We ran HSE06@PBE on a sheet of WMoSSe3 [Pmn2_1, no. 31] (3-layer slab) and found that its computed smallest direct gap is 1.479 eV.

We ran HSE06 on the (11-20) surface of In2AsSb [P3m1] (9.0 Å film) and found that its electron affinity is 3.8 eV.

We ran PBE+D3(BJ) on a sheet of P-Cu2WS4 (1-layer-thick film) and found that its computed smallest direct gap is 1.938 eV.

We ran PBEsol on a neutral N vacancy (site 3 of 6) in GaAl2N3 [P3m1] (48-atom cell, from the pure elements) and found that its defect formation energy is 5.4 eV.